DFT results

| compound | symmetry | method | result |
|---|---|---|---|
| CaNpZr2O8 | #65 | r2SCAN meta-GGA | density of states effective mass for electrons 12 m_0; effective density of states at the conduction band edge at room temperature 1.1e+21 cm⁻³; energy of the next same-spin conduction band above the lowest conduction band 0.00 eV; valence band DOS mass 28 m_0; valence band effective density of states Nv at room temperature 3.7e+21 cm⁻³; splitting between the top valence band and the next same-spin band 0.29 eV |
| Zr3SiC | #63 | r2SCAN meta-GGA | mean Bader atomic volume of zirconium 15.3 Å^3; mean Bader atomic volume of silicon 25.3 Å^3; mean Bader atomic volume of carbon 14.9 Å^3 |
| BaAg4S3 | #63 | r2SCAN meta-GGA | CBM effective mass 0.28 m_0 |
| NaAgCu2F8 | #82 | r2SCAN+U | ΔHf -1.76 eV/atom |